First-principles data

Hf2TiN2 [C2/m] by BEEF-vdW => DOS within ~0.4 eV of EF 0.464 states/eV per atom
AlW2V3 [P4/mmm], Tl_Al, 1 in 4 by r²SCAN+D3(BJ)-ATM+SOC (remark: doubtful: the average over energy may be far from the value at the Fermi level itself, and can even change the other way) => DOS within ~0.4 eV of EF 0.785 states/eV per atom
super-Cmcm InSb, Hf_In (site 1 of 2), 1 in 12 by DFT (r2SCAN) => DOS within ~0.4 eV of EF 0.371 states/eV per atom
In2Ag3AuNi6 [P3m1], neutral Au_i, 36-atom cell by DFT (r2SCAN) => DOS within ~0.4 eV of EF 0.935 states/eV per atom
B2 AlRh [Pm-3m], Co_Rh, 1 in 16 by BEEF-vdW => DOS within ~0.4 eV of EF 0.378 states/eV per atom
ZnIrNb [P-62m], Mg_Zn, 1 in 9 by DFT (LDA) => DOS within ~0.4 eV of EF 0.734 states/eV per atom
IrCaO3 [Cmcm], Ga_Ir, 1 in 6 by DFT (PBEsol) => DOS within ~0.4 eV of EF 0.490 states/eV per atom
Pd4Sr2PSb3 [P-4m2], Sn_Sb (4-fold site), 1 in 12 by hybrid DFT (HSE06) => DOS within ~0.4 eV of EF 0.407 states/eV per atom
hexagonal WN [P-6m2], La_W, 5.56% La by DFT (r2SCAN) => DOS within ~0.4 eV of EF 0.247 states/eV per atom
CuRh2Zr [P4/mmm] by DFT (LDA) => DOS within ~0.4 eV of EF 0.831 states/eV per atom
La8P3NS3 [R-3m], Te_S, 1 in 6 by hybrid DFT (HSE06) => DOS within ~0.4 eV of EF 0.523 states/eV per atom
L12 Ni3Ge [Pm-3m], Si substituting for Ni, 1 in 24 by DFT (r2SCAN) => DOS within ~0.4 eV of EF 0.558 states/eV per atom
FeSrCa2O6 [I4/m] by DFT (PBEsol) (remark: doubtful: the run may have ended in a false, metastable or unconverged electronic or spin state) => DOS within ~0.4 eV of EF 0.458 states/eV per atom, spin polarization ratio near the Fermi energy 9.67 %, maximum local spin moment 2.347 Bohr magnetons
L12 Pt3Ag [Pm-3m], Mo substituting for Pt, 1 in 24 by optB88-vdW => DOS within ~0.4 eV of EF 0.807 states/eV per atom
B2 PdCu [Pm-3m], Mg substituting for Pd, 12.5% Mg by hybrid DFT (HSE06) => DOS within ~0.4 eV of EF 0.181 states/eV per atom
Bi3InNi2 [P4_2/mcm] by DFT (LDA) => DOS within ~0.4 eV of EF 0.576 states/eV per atom
Ga4Pd3Ba [P4/mmm], Au_Pd (8-fold site), 8.33% Au by DFT (PBEsol) => DOS within ~0.4 eV of EF 0.460 states/eV per atom
Al2Au3 [Pnma], Cu_Au (next to 6 Al and 4 Au), 1 in 24 by BEEF-vdW => DOS within ~0.4 eV of EF 0.240 states/eV per atom
WTi2 [P-3m1], Nb_Ti, 1 in 36 by DFT (r2SCAN) => DOS within ~0.4 eV of EF 1.305 states/eV per atom
CuFeGe4 [Fmmm], Mo_Fe, 1 in 4 by DFT (LDA) => DOS within ~0.4 eV of EF 0.458 states/eV per atom
Mo2VS4 [P-1], Ta_V, 1 in 4 by hybrid DFT (HSE06) (remark: doubtful: the cells may differ in a second way, such as a distortion that only some of them made, so their differences needn't come from the stated change) => DOS within ~0.4 eV of EF 0.106 states/eV per atom
ordered Ba0.5Sr0.5Cd [R3m] by DFT (PBEsol) => DOS within ~0.4 eV of EF 0.931 states/eV per atom
HfNb4WC4 [P-1], neutral C vacancy (next to 2 Hf, 3 Nb and 1 W), 30-atom cell by HISS => DOS within ~0.4 eV of EF 0.298 states/eV per atom
Cu4YP2 [P4_2/mnm], neutral P_Cu, 28-atom cell by hybrid DFT (HSE06) => DOS within ~0.4 eV of EF 0.178 states/eV per atom